Simulation summary

Crystal & Case & Theory & Remark & Δ_subE_ZPE [kJ/mol] \\
\hline
sublimation of solid Dy(C$_5$H$_5$)$_2$Cl to gaseous Dy(C$_5$H$_5$)$_2$Cl & chain structure, space group P212121, 4 formula units per primitive cell & rev-vdW-DF2 & this method missed its lab check on differences between like compounds & -4.3 \\
sublimation 1/2 In2(C4H7O3)2(Me)4(s) → InC6H13O3(g) (C4H7O3 has SMILES COC(=O)C(C)[O-]) & molecular crystal, space group P1, 1 formula unit per primitive cell & rev-vdW-DF2 & this method missed its lab check on differences between like compounds & -4.1 \\
solid Pb(C6H12NS2)2 (C6H12NS2 has SMILES CCN(C(=S)[S-])C(C)C) & molecular solid, C2/c, 2 f.u. per primitive cell & rev-vdW-DF2 & this method missed its lab check on differences between like compounds & -1.3 \\
solid W(C5H4tBu)2Cl2 & molecular crystal, space group P21, hypothetical packing copied from the Mo analogue & rev-vdW-DF2 & this method missed its lab check on differences between like compounds & -3.4 \\
solid Cr(C10H14O)(CO)3 (C10H14O has SMILES CCOCCc1ccccc1) & molecular solid, P21/c, 4 f.u. per primitive cell & rev-vdW-DF2 & this method missed its lab check on differences between like compounds & -4.3 \\